DFT results

## Be₂SnGeP₄ in I4̄
r²SCAN results
m_e*: 0.35 m₀

## Ti₂Pt₂InSb in I4̄2d
GGA-PBEsol results
remark: doubtful
m_e*: 0.69 m₀

## BaCaSnF₈ in Cm
r²SCAN+D3(BJ)-ATM results
m_e*: 0.76 m₀

## TiHf₂O₆ in P3̄1m
WC results
remark: doubtful
m_e*: 1.37 m₀

## Sc₃Al₃PNO₆ in Cm
EV93 results
m_e*: 1.07 m₀

## AlB2PAs2 in Imm2
GGA-PBEsol results
m_e*: 0.34 m₀

## In2AlPSb2 in I-4m2
r²SCAN results
m_e*: 0.06 m₀

## Na2Mg2SbBi in P4mm
r²SCAN results
m_e*: 0.12 m₀